We ran HSE06 on a Si dangling bond (backed by two Si and one Ge, a centre of the Pb family) near the interface of SiO2/Si0.75Ge0.25(001) strained to Si (0.9 Å into the Si0.75Ge0.25 from interface 1, total charge -1, reaction: Si-H + H in a bond of the channel → bare Si + H2) (remark: one path at one site in one model; the bonds that change differ from those named; the products have a lower arrangement; this method missed its lab check) and found that its energy of the final state relative to the neutral dangling bond alone, H2 in the gas and an electron at the conduction edge of Si0.75Ge0.25 is -0.07 eV.
We ran r2SCAN on an In atom (bonded to 6 O; 2.46 Å from the defect) at interstitial H (charge +1; as a hydroxyl; nearest metals Ga at 2.3 Å, Zn at 2.5 Å, In at 2.5 Å, Ga at 2.6 Å and Zn at 2.9 Å) in non-crystalline In–Ga–Zn oxide with [In]:[Ga]:[Zn] = 2:1:2 (remark: such values missed their lab check, which had only other elements; a learned potential made the glass) and found that its indium-115 quadrupolar coupling C_Q is -151 MHz and its EFG tensor asymmetry is 0.64.
We ran r2SCAN on a Zn atom (with a share of the trapped electrons; neighbours O at 1.95, 1.97 and 2.16 Å; nearest metal Zn at 2.55 Å; 1.59 Å from the defect) at an O vacancy (charge 0; the missing O was bonded to 4 Zn; nearest metals Zn at 1.6 Å, Zn at 1.7 Å, Zn at 1.7 Å, Zn at 1.9 Å and Zn at 3.7 Å) in a-Ga-Zn-O (cation ratio Ga:Zn = 1:5) (remark: such values missed their lab check; a learned potential made the glass) and found that its ⁶⁷Zn NQCC (C_Q) is 18.1 MHz and its EFG tensor asymmetry is 0.29.
We ran LAK on r2SCAN geometries on an O atom (bonded to 2 In, 1 Ga and 1 Zn; to 1 In, 1 Ga and 1 Zn without the defect; 2.62 Å from the defect) at interstitial H (charge -1; as a hydroxyl; nearest metals In at 2.5 Å, Ga at 2.5 Å, Ga at 2.6 Å, Zn at 2.6 Å and In at 3.1 Å) in a-InGaZnO4 at a low density of 5.53 g/cm³ (remark: such values missed their lab check; a learned potential made the glass; metals trap two of the electrons, and in HSE06 such forms are almost never as stable as charge +1; includes a lasting rearrangement of the glass; the sign means little, as η is near 1) and found that its C_Q (e²qQ/h) of ¹⁷O is -2.53 MHz.
When the electron-induced heterolytic cleavage BrF4 → BrF3⁺ + F⁻ in the gas phase is calculated with CCSD(T)//ωB97X-D3(BJ) (remark: not checked against measurements), the thermodynamic threshold energy at 0 K is 9.72 eV.
We ran scalar-relativistic MP2 on a neutral O atom interacting with a neutral Cs atom in vacuum (lowest electronic state found, head-on collision, by centre-of-mass energy) (remark: not checked against measurements) and found that its distance of closest approach at 1 eV is 1.578 Å, its distance of closest approach at 3 eV is 1.498 Å, its distance of closest approach at 10 eV is 1.344 Å, its distance of closest approach at 30 eV is 1.161 Å, its distance of closest approach at 100 eV is 0.934 Å and its distance of closest approach at 300 eV is 0.704 Å.
When the aqueous cleavage of the Hf-O bond of Hf(OH)3-OHf(OH)3 (a cluster model of HfO2) by oxalic acid (3 further explicit waters, etchant at 1 mol/L, a path on which the metal first binds the new group) is calculated with ωB97M-V/SMD//B3LYP-D4 (remark: this method missed its lab check; rough, as its top isn't a saddle; the metal has fewer neighbors than in many solids, so may react far more easily than its film; the metal may hold too few waters; ωB97M-V's barriers on metals are below measured ones; forms with a further bridge, which can be much lower, were left out), the gas-phase electronic contribution to ΔG‡ at 25 °C is -3.3 kJ/mol, the continuum solvation contribution to ΔG‡ at 25 °C is 79.1 kJ/mol, the zero-point vibrational energy (ZPVE) contribution to the Gibbs energy of activation at 25 °C is -5.4 kJ/mol, the thermal enthalpy contribution to the Gibbs free energy of activation at 25 °C is -1.0 kJ/mol and the entropic barrier −TΔS‡ at 25 °C is 1.4 kJ/mol.
When the reaction PH3(g) → PH2* + H* (dissociative adsorption) at the two atoms of one dimer (bare Si and bare Si) on clean Si(001)-2×1, calculated in a cell of four dimers (1.18 nm² cell) is calculated with transition-state theory on r2SCAN+rVV10 (remark: this method missed its lab check on barriers), the log10 of the number of barrier crossings per second per free site from the gas at 1 Torr, 1000 °C is 4.6, the log₁₀ of the first-order rate constant for reaction from the adsorbed state, in s⁻¹, at 400 °C is 7.8, the log₁₀ of the first-order rate constant for reaction from the adsorbed state, in s⁻¹, at 600 °C is 8.9, the log₁₀ of the first-order rate constant for reaction from the adsorbed state, in s⁻¹, at 800 °C is 9.6 and the log₁₀ of the first-order rate constant for reaction from the adsorbed state, in s⁻¹, at 1000 °C is 10.1.
We ran PBE0-D3(BJ)//ωB97X-D3(BJ) on the gas-phase dissociative electron attachment e⁻ + TaCl3(OMe) → TaCl2(OMe) + Cl⁻ (remark: not checked against measurements) and found that its thermodynamic threshold energy at 0 K is 0.83 eV.
When gaseous FeBr(CO)2 (name: bromodicarbonyliron) is calculated with ωB97M-V//ωB97X-D3(BJ) (remark: a ground state's spin is unsure), the Fe 3d AO contribution to the ionized MO (vertical ionization) is 62 %, the C 2p AO contribution to the ionized MO (vertical ionization) is 16 %, the O 2p AO contribution to the ionized MO (vertical ionization) is 10 %, the Br 4p AO contribution to the ionized MO (vertical ionization) is 6 % and the RMS radius of the orbital vacated by vertical ionization is 1.6 Å.
We ran transition-state theory on RPBE with r2SCAN+rVV10's prefactor on a single Co atom adsorbed at an A-type, square-microfaceted step of Cu(111) (remark: the same calculation in r2SCAN+rVV10 missed its lab check on barriers; the prefactor is assumed, and may be tenfold off) and found that its interlayer mass-transport rate per path, exchange mechanism, downward, at 25 °C is 1.4e+07 s⁻¹, its interlayer mass-transport rate per path, exchange mechanism, downward, at 100 °C is 1.4e+08 s⁻¹, its interlayer mass-transport rate per path, exchange mechanism, downward, at 250 °C is 2.1e+09 s⁻¹ and its interlayer mass-transport rate per path, exchange mechanism, downward, at 400 °C is 9.2e+09 s⁻¹.
When a single O atom inserted into amorphous TaC (in one cell, at the highest saddle of the easiest endless path, with nearby atoms Ta 1.95, Ta 1.96, Ta 1.99 Å away, without zero-point energy) is calculated with r2SCAN (remark: not checked against measurements; for H in metallic glasses such barriers are mostly above the measured ones; a learned potential made the glass), the energy barrier to permeation per permeating atom measured from gas-phase O2 (S = 1) is -0.09 eV.
When the aqueous reaction with reactants H3PO4 and SiH3(OH) and products H2O and P(O)(OH)2(OSiH3) (undissociated molecules at 1 mol/L in pure water, no explicit solvent) is calculated with DLPNO-CCSD(T)/CBS//B3LYP-D4 plus ωB97M-V/SMD solvation (remark: checked against only a few measurements), the reaction Gibbs energy ΔrG at 25 °C is -0.2 kJ/mol.
We ran rev-vdW-DF2 on clean RuAl(110) with adsorbed NH (coverage 1.00 per nm², intact) (remark: the same calculation in r2SCAN+rVV10 missed its lab check) and found that its energy of adsorption, negative when adsorption is favorable is -5.15 eV.
When the gas-phase dissociation NClBr⁺ → NCl⁺ + Br is calculated with ωB97M-V//ωB97X-D3(BJ) (remark: not checked against measurements), the energy of dissociation at 0 K is 2.38 eV.
We ran RPBE//rev-vdW-DF2 on the reaction Cu(P(CH3)3)(acac)* → Cu(acac)* + P(CH3)3* on Al-terminated θ-CuAl2(001) (acac: acetylacetonate) (remark: the barrier may be far too high, as the path may not begin at the reactant's lowest pose) and found that its transition-state energy relative to the gas-phase reactant is -0.97 eV.
When a nearest-neighbor N_O–N_O pair in α-quartz silicon dioxide in No. 154 (charge -1, spin 1/2, about C1 symmetry, nucleus: Si with 1 N at 1.63 Å and 3 O at 1.64 to 1.65 Å, 3.56 Å from the atom with the most spin) is calculated with HSE06 (remark: HSE06, which gave the structure, may spread the hole too far), the N↑ − N↓ in the atom's Voronoi cell is 0.008 electrons, the s-projected spin magnetization within the atom's PAW sphere is -0.001 electrons, the net p-electron spin within the atom's projector augmented-wave sphere is 0.001 electrons and the d-projected spin magnetization within the atom's PAW sphere is 0.006 electrons.
When CH2NH adsorbed on Si-terminated MnP-type RhSi(011) (axes b < a < c) is calculated with optB88-vdW//rev-vdW-DF2 (remark: the same calculation in rev-vdW-DF2 missed its lab check), the Ead (negative = bound) is -1.48 eV and the energy of formation from CH4(g), NH3(g) and H2(g) is 0.87 eV.
We ran binary-encounter-Bethe (BEB) theory on Hartree-Fock orbitals with an ωB97M-V threshold on gaseous Sn(acac) (name: (acetylacetonato)tin) (remark: not checked against measurements) and found that its total electron impact ionisation cross-section at 50 eV is 16.9 Å², its total electron impact ionisation cross-section at 70 eV is 17.8 Å², its total electron impact ionisation cross-section at 100 eV is 17.3 Å², its total electron impact ionisation cross-section at 200 eV is 13.7 Å², its total electron impact ionisation cross-section at 500 eV is 8.09 Å² and its total electron impact ionisation cross-section at 1000 eV is 4.91 Å².
We ran harmonic transition-state theory on RPBE//rev-vdW-DF2 on the reaction Zr(N(CH3)2)2(Cp)* → Zr(N(CH3)2)2* + (Cp)* on Si-terminated ZrSi2(021) (axes c < a < b) (remark: the saddle has no imaginary mode on a rigid slab; the barrier may be far too high, as the path may not begin at the reactant's lowest pose; DFT didn't follow the whole path) and found that its 200 °C forward rate constant, log10(k/s⁻¹) is -2.1, its 300 °C forward rate constant, log10(k/s⁻¹) is 0.7, its 400 °C forward rate constant, log10(k/s⁻¹) is 2.7 and its log10 of the reverse rate constant in s⁻¹ at 300 °C, per site at unit coverages is 0.7.
We ran rev-vdW-DF2 on Ta(CH3)3* → Ta(CH3)2* + CH3* on Si-terminated TaSi2(10-12) and found that its r(Ta···C) of the scissile bond in the transition structure is 3.57 Å, its magnitude of the TS imaginary frequency with the slab atoms held fixed is 100 cm⁻¹, its net charge on the adsorbate at the saddle point (Bader partitioning) is -0.03 e and its change in forward activation energy on including zero-point energy is -0.04 eV.
We ran harmonic transition-state theory on rev-vdW-DF2 on CH3CH2OH* dissociation to CH2CH2OH* + H* on Br/Mo(110) with 5.3 Br atoms/nm² (1.12 nm² cell) (remark: this method missed its lab check on clean surfaces' barriers; any barrier to entering the layer is left out) and found that its log10 γ (reaction probability per gas-phase collision with the surface, no blocking by the layer, 300 °C) is -6.2.
We ran PBEsol on Pt_4/W2N(001), tetragonal β-Mo2N prototype, unterminated (lowest flat-lying form) (remark: the surface is metastable, as it has a lower form) and found that its minimum Pt–Pt distance within the cluster is 2.59 Å, its d_min(N_surf) is 2.47 Å, its sum of the Bader charges of the cluster atoms is -2.46 e, its μ_spin(cluster), Hirshfeld is 0.0 μB and its adhesion energy relative to the free cluster frozen in its supported geometry (positive = bound) is 18.51 eV.
When the dissociation of star-shaped C4* into CCC* and C* on Rh(111) (star-C4: three bare carbon atoms around a fourth) is calculated with rev-vdW-DF2 (remark: this method missed its lab check), the energy barrier for the surface reaction from the adsorbed initial state is 0.65 eV.